1. the reaction Al(CH3)2* + TiCl4* → Al(CH3)2Cl* + TiCl3* on Al-terminated Al3Ti(110): harmonic transition-state theory on r2SCAN+rVV10//rev-vdW-DF2 (remark: the same calculation in rev-vdW-DF2 missed its lab check on barriers; an adsorbate has partly split; may include the slab's own magnetism; further bonds break past the saddle) log10 of the reverse reaction rate per site in s⁻¹ at unit coverages and 300 °C 11.0
2. reaction Al(CH3)(Cp)* → Al(CH3)* + (Cp)* on Al-terminated θ-CuAl2(001): harmonic transition-state theory on optB88-vdW//rev-vdW-DF2 (remark: the same calculation in rev-vdW-DF2 missed its lab check on barriers) log10 of the reverse reaction rate per site in s⁻¹ at unit coverages and 300 °C 10.0
3. splitting of chemisorbed SiBr<sub>3</sub>I into adsorbed SiBr<sub>2</sub>I and a bromine adatom on Si-terminated NbSi<sub>2</sub>(10-12): harmonic transition-state theory on RPBE//rev-vdW-DF2 (remark: only an estimate, as no saddle converged) log10 of the reverse reaction rate per site in s⁻¹ at unit coverages and 300 °C -2.1, log10 of the reaction probability per gas-surface collision at 300 °C -12.1
4. Si<sub>2</sub>H<sub>6</sub>* dissociation into SiH<sub>3</sub>SiH<sub>2</sub>* + H* on the Ir(111) surface at an acac coverage of 3.1 nm⁻², 1.61 nm² cell, acac: acetylacetonate: harmonic transition-state theory on RPBE//rev-vdW-DF2 (remark: the layer rearranges into a lower form than its reference; the layer rearranges into a higher form than its reference, and a lower one may exist; the layer has a lower arrangement that the search missed; the barrier may be too high, as the path starts above the reactants' lowest state; the search may have missed a lower arrangement of the layer; the saddle is mainly another motion than the bond's breaking) log10 of the reverse reaction rate per site in s⁻¹ at unit coverages and 300 °C 0.3
5. surface reaction Si<sub>3</sub>H<sub>8</sub>(ad) → SiH<sub>3</sub>SiH<sub>2</sub>(ad) + SiH<sub>3</sub>(ad) on Si-terminated TiSi<sub>2</sub>(021) (C49 phase, axis order a < c < b): harmonic transition-state theory on rev-vdW-DF2 (remark: this method missed its lab check on barriers; further bonds break past the saddle) log10 of the reverse reaction rate per site in s⁻¹ at unit coverages and 300 °C 2.7, log10 of the reaction probability per gas-surface collision at 300 °C 0.0
6. the reaction TiCpCl3* + AlI3* → TiCpCl2* + AlClI3* on Al-terminated γ-TiAl(110): harmonic transition-state theory on r2SCAN+rVV10//rev-vdW-DF2 (remark: the same calculation in rev-vdW-DF2 missed its lab check on barriers; a bond is so stretched that an adsorbate may be little more than its pieces; the energy of spin polarization is rev-vdW-DF2's; the surface itself rearranges; the program warned about an electronic state; close to its periodic image, so may depend on the cell's size; only an estimate, as no saddle converged; the slab's lower magnetic state isn't used; a reactant or product has no intact minimum; further bonds break past the saddle) log10 of the reverse reaction rate per site in s⁻¹ at unit coverages and 300 °C 6.9
7. reaction Al(C₂H₅)₃* + RuF₅* → Al(C₂H₅)₃F* + RuF₄* on the Al-terminated RuAl(100) surface: harmonic transition-state theory on rev-vdW-DF2 (remark: this method missed its lab check on barriers; only an estimate, as no saddle converged; further bonds break past the saddle) log10 of the reverse reaction rate per site in s⁻¹ at unit coverages and 300 °C -7.0
8. the reaction Zn(C2H5)2* → Zn(C2H5)* + C2H5* on Co(0001): harmonic transition-state theory on RPBE//rev-vdW-DF2 (remark: it probably has a faster way to split; no saddle, as the path falls straight to the products; a reactant or product has no intact minimum) log10 of the reverse reaction rate per site in s⁻¹ at unit coverages and 300 °C 5.3
9. elementary step CCCC* → CCC* + C* on NiSi(111) with mixed Ni/Si termination: harmonic transition-state theory on RPBE//rev-vdW-DF2 (remark: the surface itself rearranges; the saddle has no imaginary mode on a rigid slab; the barrier may be too low, as DFT didn't follow the whole path; the barrier may be far too high, as the path may not begin at the reactant's lowest pose) log10 of the reverse reaction rate per site in s⁻¹ at unit coverages and 300 °C -2.4
10. cyclo[CH<sub>2</sub>CH<sub>2</sub>CH<sub>2</sub>CH<sub>2</sub>CH<sub>2</sub>CH<sub>2</sub>]* → cyclo[CH<sub>2</sub>CH<sub>2</sub>CH<sub>2</sub>CH<sub>2</sub>CH<sub>2</sub>CH]* + H* on Mo(110): harmonic transition-state theory on RPBE//rev-vdW-DF2 log10 of the reverse reaction rate per site in s⁻¹ at unit coverages and 300 °C 3.9, log10 of the reaction probability per gas-surface collision at 300 °C -13.1
11. the reaction HI* + O* → OH* + I* on Cu(111): harmonic transition-state theory on rev-vdW-DF2 (remark: this method missed its lab check on barriers; probably too high; no saddle, as the path falls straight to the products) log10 of the reverse reaction rate per site in s⁻¹ at unit coverages and 300 °C -3.9
12. reaction NH* → H* + N* on Al/Ni-terminated NiAl(110) precovered with 10.7 O per nm², slab area 0.94 × 10⁻¹⁴ cm² per cell: harmonic transition-state theory on r2SCAN+rVV10//rev-vdW-DF2 (remark: the same calculation in rev-vdW-DF2 missed its lab check on clean surfaces' barriers; the surface itself rearranges) log10 of the reverse reaction rate per site in s⁻¹ at unit coverages and 300 °C 1.2
13. splitting of SiBrN(CH<sub>3</sub>)<sub>2</sub>* into N(CH<sub>3</sub>)<sub>2</sub>* and SiBr* on the tetragonal MoSi<sub>2</sub>(112) surface with silicon as the outermost layer: harmonic transition-state theory on r2SCAN+rVV10//rev-vdW-DF2 (remark: the same calculation in rev-vdW-DF2 missed its lab check on barriers; the surface itself rearranges) log10 of the reverse reaction rate per site in s⁻¹ at unit coverages and 300 °C 10.6
14. reaction Rh(cod)(Cp)* → Rh(cyclo[CCH2CH2CHCHCH2CH2CH])(Cp)* + H* on Rh(211), cod: 1,5-cyclooctadiene: harmonic transition-state theory on RPBE//rev-vdW-DF2 log10 of the reverse reaction rate per site in s⁻¹ at unit coverages and 300 °C -6.5, log10 of the reaction probability per gas-surface collision at 300 °C -9.3
15. splitting of adsorbed CO into C and O adatoms on Al/Sc-terminated Al<sub>3</sub>Sc(111): harmonic transition-state theory on optB88-vdW//rev-vdW-DF2 (remark: the same calculation in rev-vdW-DF2 missed its lab check on barriers; an adsorbed atom has sunk below the surface; no saddle, as the path falls straight to the products) log10 of the reverse reaction rate per site in s⁻¹ at unit coverages and 300 °C -12.4
16. splitting of surface-bound SiH<sub>2</sub>SiH<sub>2</sub> into 2 surface-bound SiH<sub>2</sub> fragments on silicon-terminated TaSi<sub>2</sub>(10-12): harmonic transition-state theory on rev-vdW-DF2 (remark: this method missed its lab check on barriers) log10 of the reverse reaction rate per site in s⁻¹ at unit coverages and 300 °C 8.8
17. step NH<sub>3</sub>* + F* → NH<sub>2</sub>* + HF* on Al<sub>3</sub>Ta(110) with Al termination: harmonic transition-state theory on optB88-vdW//rev-vdW-DF2 (remark: the same calculation in rev-vdW-DF2 missed its lab check on barriers) log10 of the reverse reaction rate per site in s⁻¹ at unit coverages and 300 °C 9.0
18. breakup of surface-bound SiI<sub>3</sub>OC(CH<sub>3</sub>)(CHC(CH<sub>3</sub>)(O)) into surface-bound acac and SiI<sub>3</sub> fragments on the PtSi(011) slab terminated by silicon (bulk cell edges b < a < c), acac: acetylacetonate: harmonic transition-state theory on rev-vdW-DF2 (remark: this method missed its lab check on barriers; a pose with a barely broken bond is lower; only an estimate, as no saddle converged) log10 of the reverse reaction rate per site in s⁻¹ at unit coverages and 300 °C 0.1
19. bond-breaking step that turns adsorbed AlHF into adsorbed AlH plus fluorine adatom on Al/Rh-terminated RhAl(110): harmonic transition-state theory on r2SCAN+rVV10//rev-vdW-DF2 (remark: the same calculation in rev-vdW-DF2 missed its lab check on barriers) log10 of the reverse reaction rate per site in s⁻¹ at unit coverages and 300 °C 10.3
20. the reaction Si2H6* → SiH3SiH2* + H* on Si-terminated MnP-type RhSi(011) (axes b < a < c): harmonic transition-state theory on rev-vdW-DF2 (remark: this method missed its lab check on barriers; an adsorbate has partly split; no saddle, as the path falls straight to the products) log10 of the reverse reaction rate per site in s⁻¹ at unit coverages and 300 °C 3.8
21. AlCl₄* → AlCl₃* + Cl* on Al/Co-terminated CoAl(110): harmonic transition-state theory on RPBE//rev-vdW-DF2 (remark: the barrier may be too low, as DFT didn't follow the whole path) log10 of the reverse reaction rate per site in s⁻¹ at unit coverages and 300 °C 7.6
22. loss of one Cl atom from adsorbed Al(CH<sub>3</sub>)<sub>3</sub>Cl to the W(110) surface, leaving Al(CH<sub>3</sub>)<sub>3</sub>* and Cl*: harmonic transition-state theory on r2SCAN+rVV10//rev-vdW-DF2 (remark: the same calculation in rev-vdW-DF2 missed its lab check on barriers; the barrier may be far too high, as the path may not begin at the reactant's lowest pose; further bonds break past the saddle) log10 of the reverse reaction rate per site in s⁻¹ at unit coverages and 300 °C 0.1
23. reaction Co(CH3CH(CH3)NCHCNCH(CH3)CH3)(iPr-dad)* → Co(iPr-dad)* + CH3CH(CH3)NCHCNCH(CH3)CH3* on Si-terminated CoSi2(111), iPr-dad: 1,4-diisopropyl-1,4-diazabutadiene: harmonic transition-state theory on r2SCAN+rVV10//rev-vdW-DF2 (remark: the same calculation in rev-vdW-DF2 missed its lab check on barriers; the barrier may be too low, as DFT didn't follow the whole path; the barrier may be far too high, as the path may not begin at the reactant's lowest pose; DFT didn't follow the whole path) log10 of the reverse reaction rate per site in s⁻¹ at unit coverages and 300 °C -5.2
24. bond-breaking step that turns adsorbed AlH(CH<sub>3</sub>)F into adsorbed Al(CH<sub>3</sub>)F plus hydrogen adatom on Al/Ir-terminated IrAl(110): harmonic transition-state theory on optB88-vdW//rev-vdW-DF2 (remark: the same calculation in rev-vdW-DF2 missed its lab check on barriers; no saddle was found on the path) log10 of the reverse reaction rate per site in s⁻¹ at unit coverages and 300 °C 11.5, log10 of the reaction probability per gas-surface collision at 300 °C 0.0
25. the reaction CH3C* → CH2C* + H* on Si-terminated tetragonal WSi2(112): harmonic transition-state theory on rev-vdW-DF2 (remark: this method missed its lab check on barriers; the surface itself rearranges) log10 of the reverse reaction rate per site in s⁻¹ at unit coverages and 300 °C 4.0
26. reaction cyclo[CCHCHCHCH]* → CHCHCHCHC* on Ru/Si-terminated CsCl-type RuSi(110): harmonic transition-state theory on RPBE//rev-vdW-DF2 (remark: the surface itself rearranges) base-10 logarithm of the reverse reaction rate constant in s⁻¹ at 300 °C 3.1
27. the reaction RuCl(CO)3* + AlH3Cl* → RuHCl(CO)3* + AlH2Cl* on Ru(0001): harmonic transition-state theory on rev-vdW-DF2 (remark: this method missed its lab check on barriers; a ligand is bound by another atom than usual; only an estimate, as no saddle converged) log10 of the reverse reaction rate per site in s⁻¹ at unit coverages and 300 °C 8.2
28. reaction Mo((CH3)3CNH)((CH3)3CN)(NH2)* → Mo((CH3)3CNH)((CH3)3CN)(NH)* + H* on Mo/N-terminated β-Mo2N(001): harmonic transition-state theory on RPBE//rev-vdW-DF2 log10 of the reverse reaction rate per site in s⁻¹ at unit coverages and 300 °C 2.0
29. splitting of chemisorbed Si<sub>3</sub>H<sub>8</sub> into adsorbed SiH<sub>3</sub>SiH<sub>2</sub>SiH<sub>2</sub> and a hydrogen adatom on Si-terminated Mo<sub>5</sub>Si<sub>3</sub>(110): harmonic transition-state theory on optB88-vdW//rev-vdW-DF2 (remark: the same calculation in rev-vdW-DF2 missed its lab check on barriers; a bond is so stretched that an adsorbate may be little more than its pieces; it probably has a faster way to split; no saddle, as the path falls straight to the products; a reactant or product has no intact minimum; further bonds break past the saddle) log10 of the reverse reaction rate per site in s⁻¹ at unit coverages and 300 °C 9.7